DFT results

r2SCAN on HSE06 geometries run on Si₂N₂O in #36, complex formed by a vacant N site and Al on the Si site, -1 charge state, S = 1/2, symmetry close to C1 finished: net spin on all the Al atoms = 0.09 electrons, net spin on all the N atoms = 0.18 electrons, net spin on all the O atoms = 0.07 electrons, net spin on all the Si atoms = 0.65 electrons
r2SCAN on HSE06 geometries run on corundum (Al₂O₃), Cr on the Al site, 0 charge state, S = 3/2, symmetry close to C3 finished: net spin on all the Al atoms = 0.03 electrons, net spin on all the Cr atoms = 2.78 electrons, net spin on all the O atoms = 0.19 electrons
hybrid DFT (HSE06) run on tetragonal rutile SnO₂, Al on the Sn site, charge state 0, total spin 1/2, approximate point group C2v finished: net spin on all the Al atoms = -0.01 electrons, net spin on all the O atoms = 1.02 electrons, net spin on all the Sn atoms = -0.02 electrons
PBEsol on HSE06 geometries run on wurtzite AlN in #186, C on the Al site, net charge +2, electron spin 1/2, roughly Cs local symmetry finished: net spin on all the Al atoms = 0.02 electrons, net spin on all the C atoms = 0.01 electrons, net spin on all the N atoms = 0.97 electrons
PBEsol on HSE06 geometries run on alpha-quartz SiO₂ in #154, complex formed by F on the O site and Al on the Si site, -1 charge state, S = 1/2, symmetry close to C1 (remark: this charge is never the stable one) finished: net spin on all the Al atoms = 0.04 electrons, net spin on all the F atoms = 0.14 electrons, net spin on all the O atoms = 0.28 electrons, net spin on all the Si atoms = 0.53 electrons
PBEsol on HSE06 geometries run on 4H-SiC in #186, Al on the Si site, 4H polytype, q = 0, S = 1/2, hexagonal Si site, near-C1 symmetry (remark: the cell is far too small for this state; sensitive to the k-mesh) finished: net spin on all the Al atoms = 0.01 electrons, net spin on all the C atoms = 0.91 electrons, net spin on all the Si atoms = 0.08 electrons
r2SCAN on HSE06 geometries run on monoclinic Ga₂O₃, complex formed by an O self-interstitial and Al on the Ga site, S = 1/2 center of charge +1 and roughly C1 symmetry, on the Ga site coordinated by 6 O at 2.00 Å on average finished: net spin on all the Al atoms = 0.00 electrons, net spin on all the Ga atoms = -0.01 electrons, net spin on all the O atoms = 1.01 electrons
r2SCAN on HSE06 geometries run on beta-Si₃N₄, complex formed by O in an interstitial position and Al on the Si site, q = +1, S = 1, approximate C1 symmetry finished: net spin on all the Al atoms = -0.01 electrons, net spin on all the N atoms = 1.65 electrons, net spin on all the O atoms = 0.37 electrons, net spin on all the Si atoms = -0.01 electrons
r2SCAN on HSE06 geometries run on tetragonal SrTiO₃, Al on the Ti site, 0 charge state, S = 1/2, symmetry close to C1 (remark: this charge is never the stable one; some of the distortion may be the host's own) finished: net spin on all the Al atoms = -0.01 electrons, net spin on all the O atoms = 1.08 electrons, net spin on all the Sr atoms = -0.01 electrons, net spin on all the Ti atoms = -0.06 electrons
hybrid DFT (HSE06) run on zircon-type HfSiO₄, Al on the Si site, q = +1, S = 1, approximate C2 symmetry (remark: a lower, rearranged state exists) finished: net spin on all the Al atoms = -0.01 electrons, net spin on all the Hf atoms = -0.04 electrons, net spin on all the O atoms = 2.05 electrons, net spin on all the Si atoms = -0.01 electrons
PBEsol on HSE06 geometries run on Si-I, Al–vacancy pair, defect charge -1, electronic spin 1, close to trigonal D3d symmetry (remark: the ground state is unsure) finished: net spin on all the Al atoms = 0.06 electrons, net spin on all the Si atoms = 1.94 electrons
DD-PBE0 on HSE06 geometries run on wurtzite GaN in #186, complex formed by a vacant Ga site and Al on the Ga site, -2 charge state, S = 1/2, symmetry close to C1 finished: net spin on all the Al atoms = 0.00 electrons, net spin on all the Ga atoms = -0.01 electrons, net spin on all the N atoms = 1.01 electrons
hybrid DFT (HSE06) run on HfZrO₄ in #7, Al on the Zr site, polar orthorhombic phase, Hf and Zr in alternate (001) planes, charge +1, spin 1, about C1 symmetry (remark: a lower, rearranged state exists) finished: net spin on all the Al atoms = -0.01 electrons, net spin on all the Hf atoms = -0.03 electrons, net spin on all the O atoms = 2.06 electrons, net spin on all the Zr atoms = -0.01 electrons
hybrid DFT (HSE06) run on monoclinic HfO₂, complex formed by F on the O site and Al on the Hf site, S = 1/2 center of charge +1 and roughly C1 symmetry, on the O site coordinated by 3 Hf at 2.08 Å on average (remark: a lower, rearranged state exists) finished: net spin on all the Al atoms = 0.00 electrons, net spin on all the F atoms = 0.00 electrons, net spin on all the Hf atoms = -0.03 electrons, net spin on all the O atoms = 1.03 electrons
PBEsol on HSE06 geometries run on anatase (TiO₂), Al on the Ti site, charge q = +1, electron spin 1, symmetry ≈ Cs (remark: a lower, rearranged state exists) finished: net spin on all the Al atoms = -0.01 electrons, net spin on all the O atoms = 2.12 electrons, net spin on all the Ti atoms = -0.11 electrons
r2SCAN on HSE06 geometries run on InGaZnO4 in P2/m, Al on Ga's site next to N on O's site, Ga and Zn ordered in rows, charge +2, spin 1/2, on the O site with 2 Ga and 2 Zn at a mean 1.99 Å, about Cs symmetry finished: net spin on all the Al atoms = 0.00 electrons, net spin on all the Ga atoms = 0.00 electrons, net spin on all the In atoms = 0.00 electrons, net spin on all the N atoms = 0.50 electrons, net spin on all the O atoms = 0.42 electrons, net spin on all the Zn atoms = 0.08 electrons